Calculated properties

compound & space group & functional & magnetic moment [μ_B/atom] \\
\hline
VMoGaC & P$\bar{6}$m2 & r²SCAN & 0.00 \\
Nb$_4$WSe$_{10}$ & R3m & r2SCAN+rVV10 & 0.23 \\
Ca$_2$Fe$_2$Co$_3$C$_4$ & Fmmm & r²SCAN & 0.07 \\
CsLiNbF$_6$ & P312 & r²SCAN & 0.11 \\